Compound	Space group	Case	Theory	Remark	Common logarithm of the vacancy content per matrix atom that puts half of the O in O–vacancy complexes at 100 °C	Common logarithm of the vacancy content per matrix atom that puts half of the O in O–vacancy complexes at 400 °C	Common logarithm of the vacancy content per matrix atom that puts half of the O in O–vacancy complexes at 800 °C
diniobium nitride	P-31m	O trapped at a vacancy of Nb	RPBE on rescaled r²SCAN geometries	not checked against measurements	-17.5	-10.1	-6.7
molybdenum disilicide	I4/mmm	O trapped at a vacancy of Si	r²SCAN+rVV10 on rescaled r²SCAN geometries	not checked against measurements	-29.7	-16.8	-10.9